| formula | symmetry | case | theory | remark | result |
|---|---|---|---|---|---|
| IrSi | Pnma, #62 | gallium replacing iridium | RPBE on r2SCAN geometries | not checked against measurements | defect formation energy of dissolved Ga, chemical potentials fixed by bulk Ga and bulk Ir 1.10 eV |
| zinc-blende ZnS | - | bismuth replacing zinc | HSE06 | a charge may not be stable; a further charge may be stable | most positive thermodynamically stable charge state 1 e |
| bare GaN(10-10) | - | ordered monolayer of the amine C18H39N (R-NH2 → RNH2*, R = octadecyl) | r2SCAN+rVV10 on rev-vdW-DF2 geometries | this kind of calculation missed its lab check; at one density or more, protons moved, so the layer isn't quite the equation's product | energetically most favorable coverage on a per-molecule basis (out of 2.43, 3.04 and 4.06) 3.04 molecules/nm² |
| Si2CN4 | Aea2, #41 | lanthanum replacing silicon, Δμ_La = -5.03 eV, Δμ_Si = -2.98 eV, relative to the elemental phases | r2SCAN with HSE06 band edges | the host itself is unstable; the chemical potentials are unsure; not converged with the cell's size; an unsure finite-size correction; not checked against measurements | defect formation energy ΔHD,q (q = +3, EF = EV) 3.14 eV |
| the reaction CoH(tmeda)Cl* → Co(tmeda)Cl* + H* on Co(0001) | - | tmeda: tetramethylethylenediamine | harmonic transition-state theory on r2SCAN+rVV10//rev-vdW-DF2 | the same calculation in rev-vdW-DF2 missed its lab check on barriers; a pose with a barely broken bond is lower; only an estimate, as no saddle converged | log10(k_rev/s⁻¹) at 300 °C, per site at unit coverages 9.9 |
| amorphous In-Ga-Zn oxide (In:Ga:Zn = 5:1:6) | - | O atom (neighbours Zn at 2.03 Å (which has 5 O), In at 2.06 Å (5 O), In at 2.14 Å (5 O), In at 2.34 Å (6 O)), defect-free, quenched sample 5, 1 eV broadening, energy scale calibrated to ZnO's measured peak | r2SCAN with a full core hole | such values missed their lab check; a learned potential made the glass | O K-edge absorption threshold (taken at a cross-section of 0.25 Mb) 531.72 eV; O K-edge XAS intensity-weighted average energy (IWAE, 528–548 eV) 538.26 eV; X-ray absorption peak energy Ep (O K edge, 1st of 3 peaks) 534.3 eV; position of the 2nd of 3 oxygen K-edge absorption peaks 538.6 eV; E_peak (O K-edge absorption, peak 3 of 3) 547.1 eV |
| HfSiO4 | I41/amd | La on Hf's site next to a vacancy of O, charge 0, spin 1/2, about Cs symmetry, nucleus: O with 1 Si at 1.64 Å and 2 Hf at 2.11 to 2.32 Å, 3.29 Å from the atom with the most spin, mean of 2 alike | r2SCAN on HSE06 geometries | this charge is never the stable one; the sign means little, as η is near 1 | oxygen-17 quadrupole coupling constant (QCC) -2.83 MHz |
| amorphous Ga2O3 | - | 14 O atoms (those within 4 Å of the defect) at an O vacancy holding one H (charge +1; as H on metal; the missing O was bonded to 3 Ga; nearest metals Ga at 1.9 Å, Ga at 2.1 Å, Ga at 2.1 Å, Ga at 3.0 Å and Ga at 3.2 Å) | r2SCAN | not checked against measurements; a learned potential made the glass; without the cell's charged background, about 0.2 eV higher per unit of positive charge | average initial-state O 1s core-level binding energy shift relative to the same atoms in the defect-free structure 0.21 eV |
| gas-phase ligand exchange between MoO2(CH3)Br and Al(CH3)3 to form MoO2(CH3)2 and Al(CH3)2Br | - | - | r2SCAN-D4//ωB97X-D3(BJ) | not checked against measurements; the saddle lies below the separated products; a lower saddle may exist | activation enthalpy at 298 K relative to the separated reactants on the singlet surface -40.9 kJ/mol |
| bare Si(111)-2×2 with adatoms | - | band of the rock of AsH2 bonded to Si (one mode per cell) at the reacting site after the step AsH3(g) → AsH2* + H* (at an adatom and the nearest rest atom (bare Si and bare Si)), lateral cell size 1.5 nm² | PBEsol | not checked against measurements; the product may have lower forms; rough, from few k-points | IR intensity per cell summed over both in-plane directions 38 km/mol |
| zinc-blende SiGe | F-43m | B on Ge's site next to P on Ge's site, an ordered alloy, charge 0, Cs symmetry, atom: the defect's B, with 4 Si as neighbours | r2SCAN | - | Einstein frequency along the stiffest axis (all other atoms fixed) 553 cm^-1; second-highest vibrational wavenumber from the single-atom partial Hessian (all other atoms frozen) 546 cm^-1; Einstein-oscillator wavenumber ν̃_E for one atom vibrating along its axis of smallest force constant in an otherwise rigid lattice 521 cm^-1 |
| Mo dissolved interstitially in amorphous silicon nitride SiN:H with 20% H | - | q = +2, average of the lowest-energy sites of the cells | r2SCAN | the glass is a bond-switching model | net spin magnetization 1.5 μ_B |
| amorphous In-Zn oxide (In:Zn = 1:3) | - | Zn atom (bonded to 3 O and 1 H; to 4 O without the defect; 1.84 Å from the defect) at an O vacancy holding one H (charge +1; as H on metal; the missing O was bonded to 2 In and 2 Zn; nearest metals Zn at 1.9 Å, Zn at 2.2 Å, In at 2.4 Å, In at 2.4 Å and Zn at 3.1 Å) | r2SCAN | such values missed their lab check; a learned potential made the glass; the sign means little, as η is near 1 | ⁶⁷Zn quadrupole coupling constant (C_Q) 21.9 MHz; quadrupolar asymmetry parameter ηQ 0.94 |
| SiO2(0001) (α-quartz, 9.7 geminal silanols/nm²) | - | F atom (bonded to Si; one of 2 alike) of intact adsorbed SiF2, surface coverage 0.70 nm⁻² | r2SCAN ΔSCF on r2SCAN+rVV10 geometries | its lab check passed, but had no case like this | F 1s BE (vs. E_vac of the adsorbate-free surface, one-point calibration to experiment) 691.29 eV |
| RhAl | Pm-3m | W on Rh's site | RPBE on r2SCAN geometries | not checked against measurements | defect formation energy of dissolved W, chemical potentials fixed by bulk W and bulk Rh 2.94 eV |
| clean (10-10) surface of wurtzite ZnO | - | C atom (in C2H3O2; bonded to 3 H and C) of reacted acetic acid (split into C2H3O2 (on Zn) and H (on O)), surface coverage 0.75 nm⁻² | r2SCAN ΔSCF on r2SCAN+rVV10 geometries | not checked against measurements; other products may be lower | chemical shift ΔEb of the carbon 1s binding energy relative to carbon bonded to 3 hydrogen atoms and to carbon in AcOH vapour -1.19 eV; C 1s chemical shift in the initial-state approximation, referenced to carbon bonded to 3 H and one C in the free AcOH molecule -0.05 eV; ΔBE_final-state(C 1s) vs. C bonded to 3 H and C in AcOH(g) -1.14 eV |